First-principles data

compound  symmetry  functional  result
Ga$_6$GeLa$_3$Si$_5$  R3, #146  HSE06  density of states within about 0.4 eV of the Fermi energy 0.279 states/eV per atom; excess enthalpy over a mechanical mixture of P$\bar{3}$m1 LaGa$_2$Ge$_2$ and P$\bar{3}$m1 LaGa$_2$Si$_2$ -0.148 meV atom⁻¹
Ta-Ru compound Ta$_3$Ru  Fm$\bar{3}$m, #225  vdW-DF3-opt1  density of states within about 0.4 eV of the Fermi energy 0.653 states/eV per atom